DFT results

compound & symmetry & functional & result \\
\hline
YSc₂N₃ & P3̄m1, no. 164 & r²SCAN & in-plane (ab) hole effective mass 0.50 m0; mh* (∥ c) 0.48 m0 \\
BaWF₇ & P2₁/c, no. 14 & r²SCAN+U & hole effective mass at 13 degrees from the direction perpendicular to the ab plane 36 m0 \\
LiTl₃V₂Cl₉ & C2/m, no. 12 & r²SCAN+U & hole mass along the a-axis 13 m0; effective hole mass parallel to b 46 m0 \\
LiBa₃SbO₆ & R3̄c, no. 167 & r²SCAN & in-plane (ab) hole effective mass 4.5 m0; mh* (∥ c) 1.7 m0 \\
Ag₃BO₃ & R3̄c, no. 167 & r²SCAN & in-plane (ab) hole effective mass 4.0 m0; mh* (∥ c) 2.1 m0 \\
Y2Ag2NpS6 & C2/m & r²SCAN & hole mass 10° off [101] 1.7 m0; hole mass 5° off [101̄] 2.0 m0; effective hole mass parallel to b 2.4 m0 \\
BaPdHfSe3 & Cmcm & r²SCAN & hole mass along the a-axis 0.26 m0; mh* (∥ c) 0.88 m0; effective hole mass parallel to b 49 m0 \\
RbSn2Br5 & I4/mcm & r²SCAN+rVV10 & in-plane (ab) hole effective mass 2.1 m0; mh* (∥ c) 2.1 m0 \\